Simulation summary

alpha-PbO (P4/nmm) by optB86b-vdW => hole effective mass (harmonic mean over directions) 2.874 m₀
Mg2NiO4 (Cmmm), on the lattice of Mg2PdO4 by PBEsol (remark: doubtful) => hole effective mass (harmonic mean over directions) 3.381 m₀
trigonal SrPbH2O2ClBr (P3m1) by PBEsol => hole effective mass (harmonic mean over directions) 1.812 m₀
tetragonal HfNb2WO10 (P4), external pressure of 10 GPa by r2SCAN (remark: doubtful) => hole effective mass (harmonic mean over directions) 0.579 m₀
C6H6In2F2O4 (P-1), at 2 GPa by AK13 => hole effective mass (harmonic mean over directions) 2.564 m₀
Cs2GeCl5Br (I4mm) by HSE06 (remark: doubtful) => hole effective mass (harmonic mean over directions) 1.719 m₀
K2Sn4SeS7 (P1), +3% biaxial strain in the (010) plane by PBEsol (remark: doubtful) => hole effective mass (harmonic mean over directions) 2.689 m₀
rhombohedral KNaBeGeBr6 (R3) by PBEsol => hole effective mass (harmonic mean over directions) 2.621 m₀
rhombohedral LiScO2 (R-3m) by PBEsol => hole effective mass (harmonic mean over directions) 1.120 m₀
monoclinic Au2N2C2SO (Pm), using the Ag2N2C2SO cell parameters by TASK (remark: doubtful) => hole effective mass (harmonic mean over directions) 1.639 m₀
rhombohedral PbZrO3 (R-3), uniaxial [0001] strain of +1% by PBEsol (remark: doubtful: it relaxed to a cell whose proportions differ from the given one's by over 8%) => hole effective mass (harmonic mean over directions) 1.204 m₀, E(ε) − E(0) -0.062 meV/atom, uniaxial stress (tension positive) 0.092 GPa
cubic CaTiF6 (Fm-3m), +2% (001) biaxial strain, out-of-plane dimension fixed by WC (remark: doubtful) => hole effective mass (harmonic mean over directions) 5.334 m₀
triclinic C9H11NS3 (P1) by LDA => hole effective mass (harmonic mean over directions) 3.109 m₀
monoclinic CsIBr (C2/m), C2/m ordered phase, 100% dissimilar pairs by LDA (remark: doubtful) => hole effective mass (harmonic mean over directions) 4.232 m₀
tetragonal CaTiPb2O6 (P4mm), +1.5% (001) biaxial strain, out-of-plane dimension fixed by GLLB-SC => hole effective mass (harmonic mean over directions) 0.909 m₀
monoclinic C7H8N4Se (P21) by r2SCAN+D3(BJ) (remark: doubtful: two programs disagree under rVV10) => hole effective mass (harmonic mean over directions) 3.349 m₀
C14H8N2Se3 (Pca21), at 4 GPa by LDA => hole effective mass (harmonic mean over directions) 3.766 m₀
triclinic C10H11NTe (P-1) by optPBE-vdW => hole effective mass (harmonic mean over directions) 3.200 m₀
monoclinic Ga2B3N5 (Cm), biaxial ε∥ = +1.5%, (010) plane by r2SCAN (remark: doubtful) => hole effective mass (harmonic mean over directions) 0.642 m₀
tetragonal Ag2MgSiO4 (I-4), external pressure of 2 GPa by WC (remark: doubtful) => hole effective mass (harmonic mean over directions) 2.277 m₀
MgSiO3 post-perovskite (Cmcm), uniaxial [100] strain of +2.4% by HSE06 (remark: doubtful) => hole effective mass (harmonic mean over directions) 1.271 m₀
orthorhombic ordered Sn0.25Ge0.125Si0.625 (Amm2) by TASK => hole effective mass (harmonic mean over directions) 0.151 m₀
triclinic C32H22CuN8O4S4 (P1) by rVV10 (remark: doubtful) => hole effective mass (harmonic mean over directions) 3.155 m₀
monoclinic C3HClTe3 (P21/c), external pressure of 2 GPa by r2SCAN+D3(BJ) => hole effective mass (harmonic mean over directions) 1.135 m₀